Calculated properties

Ba₂GeSe₄ (P2₁/m) by r2SCAN => ΔEf -1.6 eV atom⁻¹
(011̄5) MgZr₂ surface (R3̄m) by r²SCAN+rVV10 => work function φ 3.7 eV
(221̄) Ca₇NiSc₁₆Se₃₂ surface (C2/m) by r2SCAN => surface energy 0.4 J/m^2
(001) TiSi2-type titanium digermanide surface by r2SCAN => surface energy 1.6 J/m^2
BaSrAlTaO₆ (F4̄3m) by r2SCAN => donor level depth EC − ED (hydrogenic model) 55.6 meV, effective donor Bohr radius aD 5.18 Å, static relative permittivity εr screening a point charge 24.1
Pd5Sn2 (Ibam), (112) surface by r2SCAN => work function φ 4.6 eV
Hg2CdTe3 (Cc) by r2SCAN => minimum swap energy ΔE_swap over pairs of unlike atoms -0.01 eV
ZrSnO3 (R-3) by G0W0 with spin-orbit coupling => calculated energy gap 3.5 eV
BaSr₂V₂O₈ (R3̄m) by r²SCAN (on a learned potential's structures, which DFT didn't relax again where its forces were small, with any size correction from that potential's own relaxations) (remark: here with no correction for the supercell's size) => 3D percolation barrier for interstitial H migration 0.462 eV
AuSiP (R3m) by r²SCAN+rVV10 => ΔEf -0.2 eV atom⁻¹
BaZnIn (C2/m) by r²SCAN+rVV10 => calculated energy gap 0.0 eV
(010) Cu₂MgSiSe₄ surface (Pmn2₁) by r2SCAN => ionisation energy 5.1 eV
(001) Na₈Tl₇Ni₈CoF₄₈ surface (P312) by r2SCAN (remark: may be polar) => surface energy 0.5 J/m^2
(011̄8) Sc₈ZrN₆ surface (R3̄) by r2SCAN => work function φ 3.4 eV
Mn5Co (Cmmm) by r2SCAN => average volume per atom 14 Å3/atom
Li₂SnI₆ (P3̄1m) by r²SCAN+rVV10 => density 4.77 g/cm3, ΔE vs. competing phases 7 meV atom⁻¹, cohesive energy 2.54 eV atom⁻¹
(010) Ca₂Ga₃ surface (Cmcm) by r2SCAN (remark: on (010), next to Ca) => dissociative adsorption barrier of gas-phase H₂ (r2SCAN) 0.313 eV, energy barrier for H₂ dissociation from the molecularly adsorbed state (r²SCAN) 0.36 eV, r2SCAN transition-state energy for H₂ dissociation 0.31 eV
ordered Mg₀.₇₅Cd₀.₁₂₅Zn₀.₁₂₅O (P4/mmm) by HSE06 => calculated energy gap 3.0 eV
ordered BeTe₀.₄₃₇₅Se₀.₀₆₂₅S₀.₅ (I4̄) by r²SCANh => calculated energy gap 3.2 eV
(100) Li₃CuAg₄ surface (I4/mmm) by r2SCAN => work function φ 3.7 eV
(201̄) V₅C₂ surface (C2/c) by r2SCAN => work function φ 4.3 eV
(0001) Ba₂Ca₂Al₁₅ surface (R3̄m) by PBEsol => surface energy 0.7 J/m^2
Nd4Ga2O9 (P21/c) by r2SCAN => K0 124 GPa
Cd₄BeS₅ (I4̄) by r²SCAN+U, scaled to measurement => Eem(Mn²⁺) from r²SCAN+U 2.16 eV